Calculated properties

According to DFT (PBEsol), the Ruddlesden-Popper phase Ba₄Zr₃O₁₀ ((001) film at +2% biaxial strain, space group Cmce, the ideal Ruddlesden-Popper cell's axes a ≤ b, single domain at 0 K and fixed strain) (remark: not checked against measurements; its symmetry isn't settled) has a permittivity between fields of ±1 MV/cm (normal to the film) of 26.1, a polarization induced by 1 MV/cm (normal to the film) of 2.22 μC/cm² and an energy density stored at 1 MV/cm (normal to the film) of 1.11 J/cm³.
According to DFT (r2SCAN), Li on Ga's site next to O on N's site in wurtzite GaN (P63mc) (charge -1, atom: O with 3 Ga at 1.94 to 1.95 Å and 1 Li at 2.12 Å, part of the defect) has a Bader charge of O (ground state) of -1.33 e.
At the r2SCAN+rVV10 level, the ligand transfer F* + In(CH3)3 → CH3* + InF(CH3)2, which hands CH3 to a top Zn atom (originally bonded to 4 F and 1 O) on fluorinated wurtzite ZnO (10-10) surface with an F coverage of 11.9 nm⁻² (1.34 nm² cell) (remark: this method missed its lab check on barriers; a higher saddle may lie on the way; a more strongly bound state lies off this path; the barrier may be largely the molecule's release from another site; the surface is metastable, as it has a lower form) shows an overall barrier (largest rise from any state to a later one, desorption included) of 1.67 eV.
According to binary-encounter-Bethe (BEB) theory on G0W0 levels//ωB97X-D3(BJ), gaseous Rh(C2H4)2 (name: bis(ethylene)rhodium) (remark: not checked against measurements) has a peak total electron-impact ionization cross section of 20.4 Å² and an electron energy at the peak of the ionization cross section of 70 eV.
At the r2SCAN + one-dimensional multiphonon theory with HSE06 coupling level, Ge on Si's site next to Pt on Si's site in diamond cubic Si (Fd-3m) (net spin 1 μB at charge +1 and 0 μB at charge 0) (remark: the spin is unsure; the pair isn't bound at some charges; the carrier changes its orbital on the way; from an extrapolated curve; such values missed their lab check badly, and real capture can be far faster) shows a direct multiphonon capture cross-section at 300 K (hole capture at charge 0) of 3.6e-15 cm².
According to ωB97M-V//ωB97X-D3(BJ), Rh(C₂H₄)₂(acac) + SiH₂Cl₂ → RhH(SiHCl₂)(C₂H₄)₂(acac) (gas phase, oxidative addition) (acac: acetylacetonate) has a Eckart tunneling factor at the highest transition state (100 °C) of 1, a Eckart tunneling factor at the highest transition state (200 °C) of 1, a Eckart tunneling factor at the highest transition state (300 °C) of 1 and a Eckart tunneling factor at the highest transition state (400 °C) of 1.
At the rev-vdW-DF2 level, the reaction Ni(CH2CHCH2)* + H* → Ni* + CH3CHCH2* on Ni/Si-terminated NiSi(010) (axes b < a < c) (remark: this method puts whole depositions too far uphill) shows a reaction energy (each species adsorbed separately) of -0.24 eV.
At the rev-vdW-DF2 level, the surface reaction N₂O_ads → N₂_ads + O_ads on Mo(110) with 1.8 × 10¹⁴ cm⁻² of preadsorbed CH₂CHCHCH₂ (1.12 nm² cell) (remark: not checked against measurements; the layer rearranges into a higher form than its reference, and a lower one may exist; an adsorbed state may be short-lived; it may split as it lands; the layer has a lower arrangement that the search missed) shows a reaction energy (each species adsorbed separately) of -3.35 eV.